Simulation summary

Calculations on a random solid solution of Pb₀.₉₃₃Cu₀.₀₆₇S in No. 225 with r²SCAN+rVV10 (remark: The cell didn't keep the structure that is given, since its atoms moved up to 1.3 Å from their sites, so its values are those of a distorted form) yield a formation energy of -0.6 eV atom⁻¹.
Calculations on the ThCr2Si2-type Co₂SrSi₂ (103) surface in No. 139 (top layer Co, then Si) with DFT-r2SCAN yield a change in distance of the outermost Co atoms from the slab midplane on relaxation of -0.39 Å.
Calculations on a neutral Co vacancy in SmCo2In in Pmma (site 2e at 0.25 0 0.92, Co-rich) with DFT-r2SCAN yield an E_f of 1.0 eV.
With DFT-HSE06, we obtain for the ScCuBaTe₃ (001) surface in No. 63 (top layer half a layer of BaCuTe, then Te, from the bulk band edges) an ionisation energy of 4.4 eV.